Calculated properties

PET-OMat-S (machine-learned potential) gives In4P2AsSb (space group P3m1) an incompressibility of 47 GPa.